First-principles data

Formula; Space group; Theory; Remark; Formation energy per atom [eV per atom]; experimental value
BaIn2O4; P6322, hexagonal; SevenNet-0 (machine-learned potential); -; -1.78; -
V2Ag2C; R-3m, rhombohedral; optB86b-vdW; -; -0.21; -
Sc4GaN5; Immm; SevenNet-0 (machine-learned potential); -; -1.59; -
SrCaAl; P4/nmm, tetragonal; r2SCAN+D3(BJ); -; -0.10; -
Ti3Mo5; Amm2, orthorhombic; r²SCAN; -; -0.09; -
TiTaNbMo3; Cmm2; vdW-DF3-opt2; -; -0.09; -
Cd4SSeTe2; P3m1, trigonal; r²SCAN; -; -0.65; -
Mg2ThS4; Cmmm; r²SCAN; -; -1.77; -
CaRuAl2; P4/mmm, tetragonal; SOGGA11; -; -0.41; -
KLiS; P63/mmc; GGA-PBEsol; -; -1.21; -
Y2SbO2; I4/mmm, tetragonal; r²SCAN; -; -2.99; -
Nb8AsP7; Cmm2; r²SCAN; -; -1.07; -
Ba2PtAu; Amm2, orthorhombic; optB86b-vdW; doubtful: it includes the strain energy of another functional's geometry; -0.78; -
CsRb4I2Cl3; Immm; GGA-PBEsol; -; -1.83; -
NiAl5; P-3m1, trigonal; HSE; -; -0.17; -
TiMoSi3C5; P3m1, trigonal; MS2; doubtful: it includes the strain energy of another functional's geometry; 0.11; -
ScTiMn4; F-43m, cubic; r²SCAN; doubtful; -0.04; -
spinel magnesium scandium selenide; -; SCAN; doubtful: it includes the strain energy of another functional's geometry; -1.81; -
BaPt2In; R-3m, rhombohedral; r²SCAN; -; -0.79; -
Cd2MgS3; P63mc, hexagonal; HSE; -; -1.05; -
calcium metaborate; Cccm, orthorhombic; r2SCAN+D3(BJ); -; -2.86; CaB2O4 (Pbcn): formation enthalpy -2031 kJ/mol (298 K)
V3Ge2Sn; Imm2, orthorhombic; GGA-PBEsol; doubtful: it relaxed to a cell whose proportions differ from the given one's by over 8%; 0.18; -
Pb2HgSSe2; P3m1, trigonal; N12; -; -0.23; -
Hf2TiN2; R-3m, rhombohedral; BEEF-vdW; -; -1.36; -
Ba3Bi2O5Se; P4/mmm, tetragonal; GGA-PBEsol; -; -1.90; -
stannite Ag2ZnSiSe4; -; MS2; doubtful: it includes the strain energy of another functional's geometry; -0.28; -
Al2PSb; Pmc21, orthorhombic; PET-MAD-S 1.6 (machine-learned potential); -; -0.43; -
Na3Sr3AsSb2; P-62m, hexagonal; r2SCAN+D4+SOC; -; -1.02; -
MgZn2CdTe2Se2; Pm, monoclinic; GGA-PBEsol; -; -0.61; -
TiIn4N5; I-4m2, tetragonal; r²SCAN; -; -0.34; -
MgZn3Si2S8; R-3m, rhombohedral; GGA-PBEsol; -; -0.68; -
K2Li4AsSb; Pmm2; GGA-PBEsol; -; -0.57; -